DFT results

Calculations on a Cl atom (in ClHSi; bonded to Si, and to Ru of the surface) of reacted SiH3Cl (split into ClHSi (on O and Ru) and 2 × H (on Ru)) on O(2×2)/Ru(0001) surface with hcp-site O at 1/4 ML coverage (areal coverage of 0.99 per square nanometer) with r2SCAN+rVV10 (remark: other products may be lower) yield an interatomic distance between bonded Cl and Si atoms of 2.18 Å, a length of the Cl-Ru bond to the substrate of 2.50 Å and a height above the topmost non-hydrogen atom of the adsorbate-free surface of 1.3 Å.

With r2SCAN+rVV10, we obtain for a Cl atom (bonded to Si of the surface) of reacted HfCl4 (split into Cl3FHf (with F from the slab, on F) and Cl (on Si)) on (2×1)-reconstructed Si(100) surface with each dimer atom capped by one F (areal coverage of 0.85 per square nanometer) (remark: other products may be lower) a length of the Cl-Si bond to the substrate of 2.05 Å and a height above the topmost non-hydrogen atom of the adsorbate-free surface of 0.5 Å.

Calculations on a Cl atom (in Cl3Si; bonded to Si; one of 3 alike) of the adsorbed product of the step N-H* + SiCl4 → N-SiCl3* + HCl on β-Si$_3$N$_4$(0001) slab terminated by 6.0 NH$_2$ and 6.0 NH per square nanometer of surface (areal coverage of 0.67 per square nanometer) with r2SCAN+rVV10 (remark: the product may have lower forms) yield an interatomic distance between bonded Cl and Si atoms of 2.05 Å and a height above the topmost non-hydrogen atom of the adsorbate-free surface of 2.5 Å.

With r2SCAN+rVV10, we obtain for a Cl atom (bonded to Si and Co of the surface) of reacted TaCl5 (split into Cl3Ta (on Co and Si), Cl (on Si) and Cl (on Co and Si)) on bare CoSi2(111), ending in a Si-Co-Si trilayer (coverage 0.91 per nm²) (remark: other products may be lower) a length of the Cl-Si bond to the substrate of 2.17 Å, a length of the Cl-Co bond to the substrate of 2.38 Å and a height above the topmost non-hydrogen atom of the adsorbate-free surface of 1.6 Å.